Crystal & Space group & Case & Functional & Remark & Result \\
\hline
hexagonal Cu5In & P-62m & (10-10) surface, 15.9 Å thin film & PBEsol & - & average DOS within approximately ±0.2 eV of the Fermi level 0.339 states/eV per atom \\
monoclinic Pt3Ni2CuAl6 & P2/m & Fe at the Ni position, sublattice concentration 1/4 & SOGGA & doubtful: it includes the strain energy of another functional's geometry & substitution energy 0.53 eV \\
hexagonal HfCu2 & P6/mmm & (11-20) surface, 12.7 Å thin film & vdW-DF3-opt2 & doubtful: it includes the strain energy of another functional's geometry & surface energy σ 2.23 J/m² \\
monoclinic TiCo2Se3 & P21/m & - & GAM & - & theoretical energy gap 0.00 eV \\
tetragonal KAuH3 & I4/mmm & - & HSE06 & - & theoretical width of the largest electronic gap close to E_F 1.633 eV; theoretical highest occupied to lowest unoccupied eigenvalue gap 1.633 eV \\
orthorhombic Mo8Co5Ir3 & Fmm2 & - & PBEsol & - & volume per atom 13.3 Å^3/atom \\
tetragonal CaNi2SiAs & I4mm & - & optB86b-vdW & - & average DOS within approximately ±0.4 eV of the Fermi level 0.617 states/eV per atom \\
cubic PtCuAl & F-43m & - & EAM (force field) & - & polycrystalline shear modulus in the Voigt-Reuss-Hill approximation 5.83 GPa; aggregate Young's modulus Y (VRH) 17.25 GPa; elastic stiffness constant C11 159.1 GPa; elastic stiffness constant C12 128.2 GPa; elastic stiffness constant C44 2.62 GPa; Poisson's ratio ν_H in the Hill approximation 0.479 \\
monoclinic RuCuAl6 & P2/m & - & HSE06 & - & average DOS within approximately ±0.4 eV of the Fermi level 0.310 states/eV per atom \\
trigonal Ag3Al2GaS6 & P31m & - & HSE06 & - & B_0 79 GPa \\
orthorhombic La2OSe2 & Cmc21 & (100) surface, 4.2 Å thin film & PBEsol & - & valence band maximum below the vacuum level 5.79 eV \\
monoclinic Nb4ReMo & P2/m & - & PBEsol & - & average DOS within approximately ±0.4 eV of the Fermi level 0.625 states/eV per atom \\
triclinic Ag7Al3 & P-1 & - & optB88-vdW & doubtful: it includes the strain energy of another functional's geometry & formation enthalpy -0.04 eV/atom \\
L21 MnCu2In & - & (110) surface, 8.6 Å thin film & AM05 & - & magnetic moment 0.96 μB per atom \\
Sr2In3 & Fdd2 & neutral In vacancy (10-fold site), 30-atom cell, In-rich & PET-OMat-S (machine-learned potential) & - & E_form 0.92 eV \\
tetragonal YFeB & P4/nmm & (100) surface, 7.0 Å thin film & PBEsol & - & mean nearest-neighbour distance 2.208 Å; distance between the top and bottom atomic planes of the slab 5.249 Å; shortest interatomic distance 1.918 Å \\
tetragonal Fe7Ir & I4/mmm & (100) surface, 4.0 Å thin film & PBEsol & - & WF 4.91 eV \\
monoclinic Cu3InO6 & C2/m & - & r2SCAN & - & average DOS within approximately ±0.4 eV of the Fermi level 0.194 states/eV per atom; spin polarisation near the Fermi level -22.66 %; largest local spin magnetic moment μ_spin 0.969 Bohr magnetons \\
cubic SrPd4In & F-43m & Au at the Pd position, sublattice concentration 1/16 & PET-OMat-S (machine-learned potential) & - & substitution energy -0.21 eV \\
tetragonal BaMgCu & P4/nmm & neutral Mg vacancy, supercell size: 24 atoms & r2SCAN & - & average displacement of first-nearest-neighbor atoms away from the defect site 0.028 Å; maximum host-atom displacement 0.184 Å \\
tetragonal HoPd2Si2 & I4/mmm & - & r2SCAN & - & magnetic moment 0.79 μB per atom \\
GaF3 & - & (10-10) film, ≈7 Å thick, F → H substitution at the outermost F sites & PBEsol & - & EA 3.49 eV \\
orthorhombic ordered Sn0.2Ge0.8 & Imma & Sb at the Sn position, sublattice concentration 1/6 & r²SCAN+SOC & - & average DOS within approximately ±0.4 eV of the Fermi level 0.195 states/eV per atom \\
hexagonal Mg3Ga & P-6m2 & (11-20) surface, 4.8 Å thin film & HSE06 & - & average DOS within approximately ±0.2 eV of the Fermi level 0.341 states/eV per atom \\